{"formula": "URh3B", "sg": "#221", "xc": "r²SCAN", "d_NN(Rh–B) [angstrom]": 2.10, "d_NN(U–Rh) [angstrom]": 2.97}